Calculations on GeSi3C3Sn [Cm] with PET-MAD-S 1.6+D3(BJ) (machine-learned potential) yield an average volume per atom of 13.7 Å3/atom.

Calculations on NiAs-type MoN (at 5 GPa) with PBE (remark: without LO-TO splitting) yield a highest optical phonon frequency at Γ of 623 cm^-1.

Calculations on orthorhombic NbWMo5 [No. 42] (+0.8% uniaxial strain along [001]) with PBE yield a density of states within about 0.2 eV of the Fermi energy of 0.525 states/eV per atom.

Calculations on a freestanding sheet of MoSe2 (-2.4% uniaxial strain in its plane, at right angles to a shortest lattice vector) with PBEsol yield an EA of 3.77 eV.

With PET-MAD-S 1.6 (machine-learned potential), we obtain for orthorhombic Cs3Cl2Br [No. 71] (remark: without LO-TO splitting) a highest optical phonon frequency at Γ of 114 cm^-1.

Calculations on GeSn2N4 [Pm] with PBE (remark: doubtful: it includes the strain energy of another functional's geometry) yield a formation enthalpy of 0.25 eV per atom.

With Tersoff (force field), we obtain for trigonal ordered Ge0.75Si0.25 [No. 156] (-1.5% biaxial strain in the (0001) plane) a softest optical mode frequency at q = 0 (negative if unstable) of 76.15 cm^-1.

With PBEsol, we obtain for cubic SrZrO3 [Pm-3m] an electron effective mass m* of 0.50 m₀.

Calculations on tetragonal ordered Sc0.25Ga0.25Al0.5N [No. 111] (at 15 GPa) with PBEsol yield an average volume per atom of 10.8 Å3/atom.

Calculations on tetragonal HfO2 [No. 137] (-1.2% biaxial strain in the (100) plane) with PBEsol yield an energy difference ΔE with respect to the unstrained lattice of 3.445 meV per atom and a ⟨σ∥⟩ (tension positive) of -4.093 GPa.

Calculations on rhombohedral ordered AlP0.8As0.2 [No. 160] (on the lattice of Ga5P4As) with PBE yield a softest optical mode frequency at q = 0 (negative if unstable) of 63.06 cm^-1 and a relative permittivity εr (electronic contribution, averaged over directions) of 8.375.

Calculations on PbF4 [I4/mmm] with r2SCAN+D3(BJ) yield a computed band-gap energy of 2.26 eV.